Calculations on Na2BiFeO4 in P2/m with r²SCAN yield a mean distance from the Bi site to its 6 nearest neighbours of 2.339 Å.
With rev-vdW-DF2, we obtain for BiSeCl in P21/m a mean distance from the Bi site to its 6 nearest neighbours of 2.904 Å.